{"compound": "Na2Zn", "space_group": "I4/mcm", "method": "PBE", "near-Fermi-level density of states (DOS, window half-width ≈ 0.2 eV) [states/eV per atom]": 0.422}